monoclinic Ga2Al5PAs6 (space group Cm), neutral P_Ga center (next to 3 As and 1 P), 28-site supercell, all Δμ = 0 relative to the elemental phases | GGA-PBEsol | energy of formation: 2.32 eV
(001)-oriented monoclinic MgSnSi2O6 surface (space group C2/c), 10.3 Å thick layer | MS-B86bl | electron affinity (EA): 2.56 eV
Sr2GeO4 (space group P21/c), Rb substituting for Sr (8-fold site), 1 in 8 | HSE | unit cell dimension a: 5.896 Å | cell parameter along the b axis: 7.306 Å | cell length c: 11.43 Å | mean dopant–neighbour distance over the 8 closest atoms: 2.893 Å | ΔV_atom/V_atom: 4.190 %
(100)-oriented tetragonal Ba2ThS6 surface (space group P42/nmc), 8.2 Å thick layer | HISS | E_vac − E_VBM: 5.12 eV
tetragonal YRuSn3 (space group I4mm) | TM | near-Fermi-level density of states (DOS, window half-width ≈ 0.4 eV): 0.414 states/eV per atom
tetragonal Ca2FeO3Br (space group P4/nmm), ultrathin sheet, 1L | LDA (remark: not the ground state) | near-Fermi-level density of states (DOS, window half-width ≈ 0.2 eV): 0.330 states/eV per atom | spin polarization near E_F: -73.94 % | maximum site-projected spin moment: 3.631 μB
Cs3ReO4 (space group I-42m), Ba substituting for Cs (site 1 of 2), 1 in 12 | r²SCAN (remark: doubtful: two programs disagree under PBEsol) | substitution energy E_sub: -0.20 eV
(10-10)-oriented hexagonal GdCuIn surface (space group P-62m), 19.2 Å thick layer | r²SCAN | net spin moment: 2.62 μB per atom
cubic vanadium trifluoride (space group Pm-3m), neutral H_i center, 32-site supercell | HSE | near-Fermi-level density of states (DOS, window half-width ≈ 0.4 eV): 0.000 states/eV per atom | total spin moment per cell: 15 μB | maximum site-projected spin moment: 1.654 μB
trigonal Mo3RuC2N2 (space group P-3m1), Sn_Mo center (next to 3 C and 3 N), 1 of 12 replaced | HSE (remark: doubtful: the cell isn't fully relaxed) | near-Fermi-level density of states (DOS, window half-width ≈ 0.4 eV): 0.355 states/eV per atom
orthorhombic Gd3InO6 (space group Cmc21), neutral Gd_i center, 40-site supercell, all Δμ = 0 relative to the elemental phases | PET-OMat-S (machine-learned potential) | energy of formation: 1.40 eV
monoclinic Hg3Zn4Te7 (space group Cm), Cd_Zn center (site 4 of 4), 1 of 12 replaced | HSE | calculated largest eigenvalue gap in the neighborhood of the Fermi level: 0.879 eV | calculated E_gap (HOMO-LUMO): 0.879 eV
LN-type zinc tin trioxide, Mg_Zn center, 1 of 8 replaced | HSE (remark: doubtful: it includes the strain energy of another functional's geometry) | substitution energy E_sub: -2.70 eV
(100)-oriented tetragonal ScTe4 surface (space group P4/mcc), 12.6 Å thick layer | r²SCAN | calculated bandgap energy: 0.64 eV
tetragonal Zr2Ta2Rh (space group I4/mmm) | GGA-PBEsol | near-Fermi-level density of states (DOS, window half-width ≈ 0.2 eV): 0.971 states/eV per atom
Sn2TiO4 (space group P42/mbc), Mo substituting for Sn, 1 in 8 | r²SCAN (remark: doubtful) | maximum site-projected spin moment: 1.571 μB